formula & symmetry & system & method & remark & result \\
\hline
LiAg₃Cl₄ & C2/m, no. 12 & same cell size and shape as LiAg₃Br₄ & GGA-PBE & - & mean nearest-neighbour (NN) spacing 2.854 angstrom; average nearest-neighbor distance at the 6-coordinate Cl site 2.894 angstrom \\
MgZnSe2 & P3m1 & -1.6% biaxial strain in the (0001) plane & GGA-PBEsol & without LO-TO splitting & maximum zone-center phonon frequency (no LO-TO splitting) 298 1/cm \\
delta′-NbN & P63/mmc & - & GGA-PBEsol & doubtful & mean Fermi velocity ⟨vF⟩ 4.613 10⁵ m/s \\
ordered Sc₀.₇₅In₀.₂₅N & R-3m, no. 166 & uniaxially strained by +1.2% along [1-100] & GGA-PBE & doubtful & average electron effective mass 0.44 m_e \\